Computed values

ordered Sr₂Cu₂Te₀.₅S₀.₅Se₂ [P1̄, No. 2] / PBEsol0 / theoretical smallest direct gap: 2.578 eV
SrV3O8 [P21/m] / hybrid DFT (HSE06) / largest spin moment on one atom: 0.980 μB
UGa [P6̄m2, No. 187] / PBEsol+SOC (remark: doubtful) / net magnetic moment: 0.02 μB/atom
Sr₂NiAg [P6₃/mmc, No. 194] / DFT-PBEsol / theoretical band gap: 0.00 eV
FeCoSi [Pnma, No. 62], 10 GPa / HISS / theoretical band gap: 0.00 eV
YAlCl₆ [C2, No. 5], (001) biaxial strain, ε = -2% / rev-vdW-DF2 / hole mass (harmonic mean over directions): 1.731 m_e / energy relative to the unstrained cell: 4.825 meV/atom / mean in-plane stress, positive in tension: -1.295 GPa
Hf₂NbVO₈F₂ [Cm, No. 8], 4 GPa / TASK / theoretical smallest direct gap: 3.882 eV
InB₆N₄Sb₃ [Imm2, No. 44] / DFT (r2SCAN) / density: 5.943 g/cm³ / mean distance to the nearest neighbour: 1.909 Å / lattice constant a: 3.197 Å / lattice constant b: 3.201 Å / lattice constant c: 32.82 Å / mean distance from the Sb site to its 4 nearest neighbours: 2.174 Å